First-principles data

dimerized silicon (100)-(2×1) with one Si–H bond per dimer atom, reaction Si-H* + InMe2(dmp) → Si-InMe(dmp)* + CH4 (ligand exchange on a hydrogen-ended surface; dmp = 3-dimethylaminopropyl), 1.18 nm² cell by r2SCAN+rVV10 => change in the cell's outward dipole (at the transition state, from the surface before the step) 0.96 e Å, Hirshfeld charge of the reacting Si atom (at the transition state) -0.02 e, Hirshfeld charge of the reacting H atom (at the transition state) -0.02 e, Hirshfeld charge of the reacting In atom (at the transition state) 0.47 e, Hirshfeld charge of the reacting C atom (at the transition state) -0.21 e, change in the cell's outward dipole (after the step, with any gaseous product gone, from the surface before the step) 0.58 e Å
α-cristobalite SiO2(101) with 4.9 single silanols per nm², reaction O-Si(OMe)3* + H2O → O-Si(OH)(OMe)2* + MeOH (co-reactant's ligand exchange; following O-H* + Si(OMe)4 → O-Si(OMe)3* + MeOH; the grafted Si is bonded to one O of the surface), 1.63 nm² cell by r2SCAN+rVV10 => change in the cell's outward dipole (after the step, with any gaseous product gone, from the surface before the step) -0.11 e Å
β-Si3N4(0001) with 6.0 NH2 and 6.0 NH per nm², reaction NH2* + aniline → NHPh* + NH3 (surface group's replacement), 1.50 nm² cell by r2SCAN+rVV10 => change in the cell's outward dipole (after the step, with any gaseous product gone, from the surface before the step) -0.23 e Å
H/Si0.5Ge0.5(100)-(2×1) at a coverage of one H on each dimer atom, etch step (*Ge)(*Si)(*SiH)GeH + H(g) → (*Ge)(*SiH)GeH2 + *Si• (H• breaking the Ge-Si back bond, from the Ge side), at a site with one Ge that starts bonded to H at 1.54, Si at 2.40, Si at 2.46 and Ge at 2.44 Å, whose 2.40 Å bond breaks, 1.22 nm² cell by r2SCAN+rVV10 (remark: one random arrangement of the alloy) => change in the cell's outward dipole (with the products adsorbed, from the surface before the step) -0.03 e Å